AlFeTc (I4mm, #107) by DFT-r2SCAN → density 7.64 g/cm³, energy above competing phases 104 meV/atom, cohesive energy 5.08 eV/atom, states at Fermi level 0.31 per eV per atom
cubic magnesium selenide (100) with a monoclinic neodymium disulfide (100) overlayer by r²SCAN+rVV10 → work of separation 1.13 J/m², shortest distance across 2.54 Å, interface dipole 0.247 eV